Computed values

At the rev-vdW-DF2 level, the elementary step cyclo[C(CHCH)CHCHCHCHCH]* → cyclo[C(CHCH)CCHCHCHCH]* + H* on the Ru(10-15) surface shows a d(C–H) at the transition state for the bond being cleaved of 1.54 Å, a transition-state imaginary-mode wavenumber with immobile slab atoms, sign dropped of 832 cm^-1, a net Bader charge on the adsorbate in the activated complex of -0.99 e and a zero-point vibrational energy correction to the forward reaction barrier of -0.17 eV.
According to rev-vdW-DF2, CH3C(CH3)N* + O* -> CH3C(CH2)N* + OH* on Mo (321) has a d(C–H) at the transition state for the bond being cleaved of 1.40 Å, a d_TS(H-O), forming bond of 1.22 Å, a transition-state imaginary-mode wavenumber with immobile slab atoms, sign dropped of 1350 cm^-1, a net Bader charge on the adsorbate in the activated complex of -2.02 e and a zero-point vibrational energy correction to the forward reaction barrier of -0.16 eV.